Relaxed structures from a DFT study of these cases:
- an O vacancy with added 2 H near the interface of orthorhombic HfO2(100) on amorphous SiO2
- an O vacancy near the interface of orthorhombic HfO2(100) on amorphous SiO2

They can include metastable forms and reference structures, such as a clean host or a free molecule. Learned potentials proposed many of the starting structures, and made any amorphous part.

A periodic cell (H2Hf50O173Si37), relaxed in r2SCAN:
262
Lattice="11.2608 0 0 0.0512 11.2991 0 0 0 25.829" pbc="T T T"
O 11.13 10.221 0.028
O 6.681 1.062 0.109
O 2.84 6.01 0.133
O 4.902 7.646 0.22
O 9.246 1.873 0.259
O 0.315 6.755 0.294
O 7.21 8.845 0.273
O 4.845 4.141 0.389
O 2.418 10.915 0.383
Hf 2.377 1.832 0.939
Hf 9.046 4.093 0.919
Hf 1.065 4.948 0.938
Hf 3.516 9.291 1.081
Hf 11.218 8.564 1.169
Hf 6.777 10.691 1.248
Hf 5.854 2.777 1.316
Hf 4.585 5.865 1.266
Hf 10.395 0.604 1.427
Hf 8.168 7.368 1.384
O 8.727 10.696 1.741
O 4.199 1.589 1.775
O 10.837 3.666 1.819
O 6.524 6.178 1.85
O 1.819 8.411 1.871
O 7.639 3.308 2.382
O 1.988 3.381 2.415
O 5.288 10.045 2.391
O 0.917 1.079 2.45
O 8.83 5.572 2.55
O 9.86 7.892 2.533
O 3.171 5.555 2.625
O 4.117 7.872 2.642
O 6.44 1.006 2.701
O 10.965 10.18 2.67
O 0.684 6.097 2.924
O 5.259 3.985 3.005
O 7.454 8.61 2.991
O 2.986 10.664 3.025
O 9.734 1.609 3.104
Hf 4.567 0.507 3.594
Hf 0.233 2.828 3.595
Hf 7.002 5.088 3.613
Hf 2.379 7.29 3.594
Hf 9.207 9.65 3.702
Hf 7.888 1.798 3.999
Hf 3.39 4.048 3.985
Hf 10.229 6.272 3.992
Hf 5.601 8.555 3.951
Hf 1.227 10.827 3.977
O 3.442 1.95 4.445
O 10.258 4.205 4.493
O 5.765 6.484 4.454
O 1.212 8.735 4.486
O 8.029 11.043 4.516
O 0.466 1.281 5.028
O 7.238 3.547 5.024
O 9.497 8.067 5.027
O 5.006 10.313 5.011
O 2.707 5.795 5.08
O 1.631 3.533 5.18
O 8.396 5.8 5.178
O 3.895 8.047 5.242
O 6.112 1.29 5.28
O 10.645 10.327 5.268
O 4.617 4.237 5.703
O 0.132 6.499 5.707
O 6.88 8.784 5.676
O 2.405 11.032 5.727
O 9.083 2 5.753
Hf 4.526 6.316 6.242
Hf 2.25 1.792 6.256
Hf 9.039 4.059 6.254
Hf 0.045 8.588 6.258
Hf 6.784 10.848 6.264
Hf 10.283 0.618 6.622
Hf 5.792 2.857 6.629
Hf 1.325 5.105 6.616
Hf 8.056 7.4 6.563
Hf 3.585 9.632 6.609
O 4.074 1.716 7.149
O 10.865 3.945 7.134
O 6.358 6.21 7.091
O 1.881 8.475 7.108
O 8.606 10.754 7.155
O 0.804 1.127 7.626
O 3.114 5.627 7.643
O 9.835 7.914 7.604
O 5.348 10.183 7.631
O 7.567 3.42 7.679
O 8.707 5.653 7.782
O 6.444 1.135 7.907
O 1.965 3.37 7.851
O 4.232 7.925 7.851
O 10.967 10.173 7.867
O 0.745 6.217 8.333
O 7.47 8.51 8.327
O 9.694 1.709 8.412
O 5.211 3.937 8.425
O 3.006 10.757 8.391
Hf 4.663 0.641 8.929
Hf 0.169 2.858 8.92
Hf 6.892 5.203 8.878
Hf 2.491 7.358 8.853
Hf 9.159 9.694 8.886
Hf 10.131 6.341 9.114
Hf 1.168 10.819 9.217
Hf 7.833 1.93 9.274
Hf 3.365 4.014 9.285
Hf 5.646 8.66 9.262
O 1.238 8.726 9.633
O 10.189 4.291 9.731
O 5.627 6.547 9.681
O 3.465 1.979 9.891
O 8.167 11.194 9.904
O 0.53 1.24 10.202
O 2.751 5.796 10.222
O 9.552 8.083 10.166
O 5.098 10.418 10.218
O 7.192 3.74 10.378
O 8.356 5.949 10.369
O 1.541 3.556 10.47
O 10.662 10.29 10.481
O 6.105 1.442 10.561
O 3.838 8.178 10.579
O 6.935 8.885 10.927
O 11.26 6.466 10.99
O 8.926 2.2 11.052
O 4.503 4.195 11.197
O 2.23 10.844 11.173
Hf 0.138 8.497 11.318
Hf 2.171 1.602 11.549
Hf 9.017 4.263 11.468
Hf 4.433 6.405 11.45
Hf 6.66 10.907 11.597
Hf 9.784 0.493 11.675
Hf 8.196 7.55 11.8
Hf 1.178 5.125 11.884
Hf 6.011 3.03 12.095
O 6.368 6.313 12.145
H 3.416 3.818 12.176
Hf 3.307 9.514 12.333
O 10.828 3.857 12.356
O 1.724 8.331 12.383
O 8.384 10.901 12.548
O 2.639 3.49 12.803
O 2.903 5.998 12.755
O 9.868 8.441 12.774
O 3.526 1.007 12.953
Si 11.172 2.287 12.993
O 8.848 5.858 12.962
O 6.146 1.228 13.073
O 5.17 10.333 13.07
O 7.609 3.808 13.173
O 4.635 7.699 13.211
O 10.921 10.652 13.3
O 7.306 8.225 13.515
Si 6.122 7.172 13.573
O 4.938 3.498 13.747
Si 4.839 0.507 13.762
O 0.775 5.713 13.809
H 0.371 11.052 13.829
Si 7.918 5.151 14.126
Si 10.234 9.325 14.078
O 2.655 9.89 14.228
Si 3.447 3.59 14.315
Si 2.244 6.131 14.291
O 0.17 2.581 14.599
O 6.57 5.974 14.613
O 0.254 8.743 14.837
O 3.051 4.955 15.063
O 2.45 7.432 15.208
Si 1.835 8.927 15.223
O 9.075 9.577 15.153
O 2.99 2.424 15.342
O 4.822 0.678 15.39
O 8.788 4.966 15.472
O 0.398 0.287 15.919
Si 11.194 1.851 15.987
Si 4.148 1.858 16.322
O 9.609 1.786 16.358
O 9.496 7.349 16.47
O 5.123 3.147 16.567
Si 9.137 8.923 16.648
Si 9.454 5.756 16.735
O 1.729 9.519 16.751
O 0.714 2.69 17.137
O 10.881 5.063 17.056
Si 0.504 10.507 17.153
O 7.562 3.029 17.362
O 7.705 9.109 17.412
O 10.354 9.709 17.392
Si 8.849 2.157 17.731
O 3.65 1.431 17.818
Si 6.104 3.522 17.795
Si 11.207 3.797 18.031
O 8.671 5.525 18.118
O 6.143 5.091 18.224
O 0.673 0.119 18.479
O 8.38 0.819 18.501
O 9.878 3.048 18.619
Si 7.045 8.877 18.894
Si 7.392 5.778 19.039
O 5.611 2.634 19.057
O 5.433 8.975 19.164
Si 4.234 1.819 19.305
O 0.833 4.259 19.279
O 7.358 7.358 19.308
O 1.309 6.85 19.637
Si 8.482 0.067 19.923
O 0.67 9.357 19.901
O 7.727 9.97 19.871
Si 0.335 10.918 19.97
O 4.589 0.461 20.082
Si 1.225 5.389 20.334
O 10.05 11.078 20.309
O 3.326 2.671 20.366
O 7.546 5.07 20.478
Si 1.552 8.189 20.517
O 3.1 8.648 20.465
Si 4.702 8.726 20.609
O 2.686 5.112 20.939
O 1.078 0.435 21.094
O 7.928 1.039 21.069
O 5.137 4.349 21.178
O 5.239 7.384 21.338
Si 3.622 3.904 21.413
O 0.202 5.468 21.598
Si 4.68 0.14 21.673
Si 6.62 4.624 21.722
O 5.107 9.88 21.678
O 0.954 7.937 22.008
O 7.245 3.276 22.325
O 3.292 0.377 22.41
O 5.747 1.073 22.443
Si 7.24 1.675 22.354
Si 1.722 0.648 22.545
Si 0.412 6.593 22.759
O 6.499 5.752 22.881
Si 5.466 7 22.896
O 3.43 3.661 23.013
O 1.436 2.135 23.119
O 4.067 6.689 23.626
O 10.316 6.71 23.624
O 1.207 10.884 23.642
O 8.072 1.331 23.713
O 6.161 8.214 23.736
O 1.591 6.232 23.788
Si 2.546 2.847 24.108
Si 2.788 6.957 24.619
O 3.331 1.737 24.959
O 2.62 8.483 25.128
Si 7.885 1.887 25.202
Si 10.117 6.411 25.222
Si 5.838 8.68 25.23
Si 1.117 11.061 25.228
O 1.871 3.572 25.458
O 10.616 4.764 25.483
O 7.4 3.392 25.559
O 5.163 10.103 25.607
O 0.565 1.233 25.747
O 8.571 5.869 25.78
O 9.615 7.961 25.807

A periodic cell (H2Hf50O173Si37), relaxed in r2SCAN:
262
Lattice="11.2608 0 0 0.0512 11.2991 0 0 0 25.829" pbc="T T T"
O 11.127 10.228 0.026
O 6.68 1.067 0.102
O 2.841 6.015 0.132
O 4.898 7.652 0.225
O 9.242 1.877 0.254
O 0.311 6.757 0.3
O 7.205 8.848 0.277
O 4.841 4.145 0.394
O 2.416 10.919 0.387
Hf 2.377 1.836 0.939
Hf 9.042 4.097 0.919
Hf 1.063 4.949 0.931
Hf 3.511 9.294 1.086
Hf 11.215 8.57 1.166
Hf 6.772 10.697 1.245
Hf 5.852 2.78 1.316
Hf 4.581 5.869 1.267
Hf 10.392 0.608 1.424
Hf 8.165 7.372 1.386
O 8.723 10.696 1.741
O 4.198 1.591 1.778
O 10.833 3.672 1.818
O 6.519 6.181 1.854
O 1.814 8.412 1.877
O 0.913 1.084 2.448
O 7.635 3.313 2.385
O 1.985 3.386 2.415
O 5.29 10.048 2.396
O 9.858 7.896 2.534
O 3.171 5.558 2.63
O 8.825 5.576 2.555
O 6.439 1.012 2.696
O 4.111 7.878 2.655
O 10.965 10.183 2.665
O 0.681 6.099 2.932
O 5.256 3.983 3.012
O 7.449 8.603 3.001
O 2.984 10.666 3.026
O 9.728 1.613 3.103
Hf 4.568 0.508 3.594
Hf 0.23 2.834 3.592
Hf 6.994 5.092 3.619
Hf 2.372 7.287 3.598
Hf 9.2 9.654 3.698
Hf 7.881 1.805 3.996
Hf 3.386 4.051 3.989
Hf 10.223 6.273 3.993
Hf 5.598 8.552 3.961
Hf 1.225 10.83 3.973
O 3.43 1.948 4.441
O 10.254 4.208 4.499
O 5.755 6.481 4.465
O 1.214 8.736 4.495
O 8.022 11.048 4.514
O 0.463 1.282 5.017
O 7.231 3.552 5.033
O 9.492 8.068 5.033
O 4.998 10.311 5.012
O 2.7 5.798 5.088
O 1.626 3.536 5.184
O 8.39 5.804 5.187
O 10.633 10.33 5.245
O 6.102 1.293 5.271
O 3.896 8.045 5.271
O 4.608 4.234 5.711
O 0.122 6.497 5.716
O 6.877 8.783 5.686
O 2.398 11.027 5.74
O 9.072 2.01 5.754
Hf 2.251 1.793 6.249
Hf 11.294 8.586 6.246
Hf 9.037 4.069 6.264
Hf 4.516 6.308 6.262
Hf 6.766 10.849 6.261
Hf 10.267 0.624 6.591
Hf 5.795 2.858 6.633
Hf 1.312 5.104 6.626
Hf 8.048 7.397 6.576
Hf 3.575 9.623 6.625
O 4.073 1.71 7.141
O 10.861 3.929 7.143
O 6.353 6.208 7.106
O 1.858 8.491 7.137
O 8.594 10.756 7.143
O 0.784 1.122 7.596
O 9.825 7.922 7.625
O 5.335 10.178 7.629
O 7.577 3.413 7.693
O 3.097 5.623 7.652
O 8.714 5.657 7.798
O 10.959 10.165 7.798
O 6.448 1.134 7.899
O 1.953 3.359 7.857
O 4.199 7.923 7.895
O 0.73 6.226 8.346
O 7.452 8.501 8.347
O 9.704 1.677 8.434
O 5.213 3.934 8.424
O 2.997 10.76 8.439
Hf 4.673 0.639 8.926
Hf 0.167 2.846 8.934
Hf 6.906 5.187 8.888
Hf 2.449 7.37 8.894
Hf 9.142 9.696 8.863
Hf 1.112 10.814 9.119
Hf 10.126 6.369 9.163
Hf 7.837 1.907 9.293
Hf 3.359 4.013 9.267
Hf 5.633 8.636 9.291
O 10.202 4.296 9.746
O 5.626 6.514 9.698
O 1.241 8.771 9.692
O 3.469 1.976 9.866
O 8.111 11.16 9.901
O 0.671 1.22 10.171
O 2.747 5.786 10.221
O 9.527 8.125 10.211
O 5.078 10.406 10.209
O 10.63 10.354 10.345
O 7.192 3.718 10.392
O 8.355 5.942 10.385
O 1.547 3.571 10.486
O 6.086 1.43 10.561
O 3.851 8.132 10.64
O 11.249 6.516 11.009
O 6.879 8.845 10.978
O 8.939 2.159 11.063
O 4.484 4.168 11.193
Hf 4.434 6.327 11.447
Hf 0.075 8.615 11.396
Hf 9.018 4.228 11.479
O 2.141 10.819 11.515
Hf 2.217 1.714 11.57
Hf 6.635 10.885 11.586
Hf 9.763 0.407 11.711
Hf 8.193 7.525 11.846
Hf 1.129 5.158 11.902
Hf 6.005 3.003 12.113
H 3.398 3.853 12.191
O 6.343 6.261 12.184
H 1.396 10.768 12.169
O 10.821 3.816 12.358
O 1.691 8.295 12.412
Hf 3.406 9.247 12.526
O 8.35 10.82 12.549
O 2.619 3.532 12.818
O 2.885 6.013 12.773
O 3.625 1.179 12.931
O 9.854 8.242 12.862
O 11.003 10.387 12.92
Si 11.196 2.229 12.993
O 8.819 5.794 12.96
O 6.207 1.215 13.091
O 5.139 10.366 13.072
O 7.614 3.741 13.196
O 4.638 7.656 13.288
Si 6.131 7.096 13.624
O 7.285 8.172 13.569
O 4.94 3.536 13.747
Si 4.862 0.549 13.761
O 0.751 5.696 13.83
Si 10.304 9.349 13.994
Si 7.926 5.083 14.146
Si 3.449 3.595 14.324
Si 2.216 6.118 14.319
O 2.76 9.799 14.331
O 0.207 2.572 14.583
O 6.572 5.895 14.65
O 0.272 8.784 14.857
O 3.047 4.953 15.079
O 9.144 9.655 15.081
O 2.995 2.425 15.344
O 2.404 7.398 15.267
Si 1.824 8.913 15.3
O 4.832 0.694 15.389
O 8.822 4.94 15.475
O 0.413 0.297 15.949
Si 11.216 1.854 15.977
O 9.625 1.82 16.337
Si 4.153 1.867 16.326
O 9.469 7.378 16.396
O 5.126 3.159 16.561
Si 9.136 8.966 16.565
Si 9.471 5.792 16.709
O 1.71 9.513 16.82
O 10.909 5.126 17.048
O 0.724 2.728 17.115
Si 0.48 10.521 17.17
O 7.566 3.041 17.35
O 7.692 9.141 17.332
O 10.326 9.721 17.384
Si 8.871 2.192 17.711
O 3.655 1.444 17.82
Si 6.112 3.54 17.784
Si 11.225 3.841 18.006
O 8.684 5.561 18.092
O 6.153 5.111 18.199
O 0.634 0.134 18.501
O 8.425 0.856 18.496
O 9.889 3.103 18.591
Si 7.044 8.909 18.823
Si 7.4 5.811 19.006
O 5.613 2.661 19.051
O 5.433 9 19.131
O 7.357 7.393 19.25
Si 4.241 1.842 19.304
O 0.849 4.29 19.262
O 1.333 6.874 19.641
O 7.724 9.997 19.806
Si 8.484 0.086 19.908
O 0.666 9.371 19.928
Si 0.317 10.93 19.991
O 4.599 0.484 20.078
Si 1.232 5.41 20.328
O 10.034 11.078 20.349
O 3.331 2.688 20.368
O 7.544 5.117 20.455
Si 1.57 8.211 20.525
O 3.114 8.685 20.463
Si 4.72 8.756 20.586
O 2.684 5.125 20.954
O 1.067 0.456 21.104
O 7.901 1.045 21.053
O 5.138 4.374 21.168
O 5.246 7.41 21.323
Si 3.628 3.921 21.415
O 0.201 5.49 21.587
Si 4.689 0.159 21.667
Si 6.625 4.654 21.699
O 5.139 9.905 21.658
O 0.985 7.944 22.021
Si 7.234 1.702 22.337
O 7.256 3.304 22.292
O 3.295 0.372 22.403
O 5.738 1.109 22.446
Si 1.728 0.655 22.546
Si 0.42 6.602 22.758
O 6.5 5.774 22.866
Si 5.464 7.021 22.882
O 3.447 3.669 23.017
O 1.451 2.143 23.124
O 4.065 6.708 23.615
O 10.323 6.721 23.624
O 1.213 10.892 23.644
O 8.067 1.361 23.699
O 6.156 8.229 23.736
O 1.59 6.227 23.795
Si 2.561 2.855 24.109
Si 2.789 6.963 24.616
O 3.341 1.744 24.965
O 2.614 8.486 25.134
Si 7.881 1.896 25.195
Si 10.116 6.417 25.22
Si 5.833 8.685 25.231
Si 1.116 11.067 25.229
O 1.876 3.577 25.459
O 10.612 4.767 25.481
O 7.396 3.4 25.562
O 5.158 10.108 25.613
O 0.565 1.239 25.748
O 8.57 5.873 25.782
O 9.612 7.966 25.808

A periodic cell (H2Hf50O173Si37, charge +4), relaxed in HSE06:
262
Lattice="11.2608 0 0 0.0512 11.2991 0 0 0 25.829" pbc="T T T"
O 11.127 10.212 0.013
O 6.687 1.051 0.112
O 2.822 5.995 0.07
O 9.244 1.859 0.248
O 4.899 7.655 0.199
O 0.3 6.728 0.253
O 7.206 8.829 0.256
O 4.842 4.11 0.389
O 2.414 10.9 0.359
Hf 2.389 1.803 0.89
Hf 9.054 4.062 0.876
Hf 1.056 4.924 0.863
Hf 3.508 9.259 1.011
Hf 11.212 8.535 1.115
Hf 4.575 5.855 1.182
Hf 6.772 10.667 1.217
Hf 5.869 2.752 1.291
Hf 8.161 7.344 1.34
Hf 10.402 0.576 1.386
O 8.727 10.679 1.741
O 4.202 1.58 1.773
O 10.84 3.678 1.815
O 6.505 6.158 1.836
O 1.813 8.397 1.846
O 0.908 1.069 2.443
O 7.65 3.296 2.373
O 1.996 3.36 2.411
O 5.296 10.045 2.39
O 8.82 5.561 2.546
O 9.853 7.879 2.498
O 3.2 5.546 2.582
O 4.11 7.882 2.644
O 10.975 10.158 2.647
O 6.452 0.995 2.698
O 0.69 6.101 2.906
O 5.279 3.941 3.015
O 7.454 8.594 2.98
O 2.987 10.671 3.027
O 9.751 1.598 3.094
Hf 4.566 0.488 3.547
Hf 0.24 2.807 3.546
Hf 2.356 7.265 3.522
Hf 7 5.063 3.558
Hf 9.199 9.639 3.633
Hf 3.401 4.023 3.915
Hf 10.226 6.261 3.939
Hf 5.599 8.548 3.915
Hf 1.23 10.819 3.938
Hf 7.907 1.782 3.956
O 3.468 1.935 4.468
O 10.293 4.206 4.5
O 5.8 6.476 4.457
O 1.237 8.732 4.473
O 8.061 11.037 4.517
O 0.495 1.274 5.048
O 7.278 3.537 5.017
O 2.736 5.778 5.042
O 9.519 8.058 5.003
O 5.028 10.308 5.009
O 1.655 3.516 5.18
O 8.409 5.798 5.189
O 10.645 10.331 5.246
O 6.152 1.279 5.295
O 3.965 8.031 5.307
O 4.657 4.228 5.673
O 0.145 6.495 5.686
O 6.918 8.794 5.673
O 2.424 11.03 5.733
O 9.113 1.999 5.757
Hf 2.288 1.773 6.213
Hf 9.068 4.05 6.196
Hf 4.579 6.256 6.158
Hf 11.297 8.585 6.171
Hf 6.83 10.829 6.213
Hf 1.335 5.087 6.532
Hf 8.07 7.4 6.517
Hf 10.318 0.614 6.578
Hf 5.857 2.859 6.57
Hf 3.627 9.636 6.576
O 6.368 6.264 7.129
O 1.877 8.49 7.057
O 4.106 1.791 7.178
O 10.874 3.955 7.155
O 8.633 10.796 7.185
O 3.126 5.644 7.61
O 9.83 7.947 7.599
O 5.374 10.228 7.626
O 0.815 1.16 7.683
O 7.613 3.447 7.685
O 8.728 5.675 7.812
O 11.007 10.181 7.848
O 6.502 1.176 7.943
O 1.974 3.392 7.877
O 4.19 8.033 8.025
O 0.722 6.228 8.299
O 5.282 3.997 8.363
O 7.482 8.572 8.36
O 3.021 10.822 8.365
O 9.74 1.756 8.451
Hf 2.376 7.401 8.689
Hf 4.704 0.629 8.835
Hf 6.945 5.218 8.839
Hf 9.194 9.684 8.827
Hf 0.154 2.898 8.872
Hf 10.123 6.386 9.108
Hf 3.462 4.08 9.156
Hf 1.185 10.904 9.174
Hf 7.872 1.98 9.267
Hf 5.687 8.719 9.307
O 5.724 6.615 9.731
O 1.35 8.815 9.665
O 10.307 4.365 9.814
O 3.546 1.981 9.925
O 8.334 11.27 9.993
O 2.811 5.901 10.176
O 9.59 8.098 10.182
O 5.159 10.496 10.214
O 0.529 1.37 10.379
O 7.323 3.755 10.37
O 8.373 5.996 10.438
O 10.72 10.326 10.434
O 1.71 3.624 10.51
O 6.215 1.497 10.606
O 4.643 4.276 10.977
O 0.109 6.516 11.002
O 4.124 8.273 11.026
O 7.001 8.963 11.014
O 2.263 11.01 11.067
O 9.124 2.279 11.16
Hf 4.563 6.341 11.348
Hf 0.149 8.537 11.289
Hf 2.305 1.735 11.412
Hf 9.704 0.447 11.513
Hf 9.086 4.329 11.475
Hf 1.451 5.243 11.643
Hf 6.611 10.966 11.677
Hf 8.174 7.608 11.893
Hf 6.015 3.07 12.033
Hf 3.231 9.716 12.272
O 6.285 6.354 12.363
O 1.719 8.453 12.368
O 11.014 4.139 12.476
O 8.344 11.051 12.591
O 9.839 8.646 12.725
O 2.925 6.093 12.816
O 3.4 1.022 12.953
O 8.893 5.86 13.002
O 6.016 1.293 13.086
O 5.105 10.378 13.087
O 2.015 3.535 13.231
O 7.671 3.774 13.159
O 10.804 10.946 13.326
O 4.653 3.499 13.456
O 7.289 8.164 13.668
Si 4.732 0.555 13.793
Si 0.444 3.717 13.881
Si 6.239 7.009 13.9
H 0.094 0.078 13.958
Si 10.19 9.522 14.058
Si 8.081 5.031 14.178
O 4.684 7.327 14.189
O 2.704 9.917 14.227
Si 3.356 3.678 14.342
O 11.17 2.325 14.433
Si 3.275 6.525 14.397
O 0.24 8.907 14.718
O 0.609 5.024 14.755
O 6.781 5.782 14.798
O 3.391 5.097 15.105
O 9.038 9.651 15.148
O 2.303 7.471 15.203
Si 1.798 9.015 15.197
O 4.683 0.742 15.395
O 2.917 2.557 15.406
O 9.034 4.837 15.459
H 0.418 5.123 15.717
O 0.287 0.263 15.907
Si 11.017 1.781 15.988
O 9.46 1.754 16.341
Si 4.075 1.924 16.368
O 9.413 7.34 16.367
O 5.098 3.175 16.536
Si 9.071 8.921 16.619
O 1.683 9.562 16.726
Si 9.438 5.779 16.761
O 0.571 2.782 16.952
O 10.907 5.173 17.15
Si 0.432 10.488 17.173
O 7.5 3.042 17.373
O 7.65 9.09 17.378
O 10.315 9.644 17.366
O 3.561 1.492 17.834
Si 8.759 2.151 17.755
Si 6.045 3.552 17.8
Si 11.167 3.802 18.043
O 8.608 5.511 18.079
O 6.094 5.12 18.209
O 0.548 0.161 18.452
O 8.362 0.813 18.527
O 9.837 3.055 18.568
Si 6.99 8.863 18.873
O 5.541 2.659 19.037
Si 7.345 5.782 19.042
O 5.379 8.917 19.12
Si 4.183 1.833 19.326
O 0.842 4.178 19.265
O 7.362 7.358 19.285
O 1.236 6.792 19.568
O 0.729 9.357 19.759
O 7.639 9.973 19.839
Si 8.451 0.025 19.937
Si 0.291 10.883 19.952
O 4.564 0.463 20.05
Si 1.204 5.351 20.307
O 10.004 10.94 20.293
O 3.284 2.668 20.387
Si 1.504 8.14 20.432
O 3.067 8.523 20.429
O 7.511 5.046 20.457
Si 4.657 8.669 20.572
O 2.672 5.117 20.9
O 1.02 0.4 21.077
O 7.958 1.02 21.079
O 5.112 4.338 21.185
O 5.247 7.357 21.311
Si 3.595 3.915 21.409
Si 4.651 0.109 21.635
O 0.183 5.426 21.566
O 5.027 9.842 21.625
Si 6.599 4.6 21.718
O 0.835 7.931 21.898
Si 7.222 1.643 22.34
O 7.211 3.243 22.309
O 3.265 0.379 22.367
O 5.746 1.005 22.408
Si 1.696 0.622 22.511
Si 0.362 6.59 22.692
O 6.495 5.734 22.871
Si 5.472 6.988 22.865
O 3.377 3.676 23.003
O 1.407 2.1 23.104
O 4.074 6.698 23.61
O 10.283 6.674 23.586
O 1.204 10.855 23.619
O 8.053 1.308 23.704
O 1.567 6.293 23.716
O 6.166 8.205 23.708
Si 2.519 2.821 24.069
Si 2.774 6.957 24.559
O 3.32 1.726 24.931
O 2.613 8.472 25.114
Si 7.884 1.867 25.181
Si 10.103 6.386 25.177
Si 5.844 8.673 25.19
Si 1.115 11.043 25.195
O 1.854 3.537 25.436
O 10.606 4.737 25.45
O 7.398 3.368 25.557
O 5.173 10.092 25.598
O 0.566 1.208 25.738
O 8.572 5.843 25.773
O 9.605 7.934 25.776
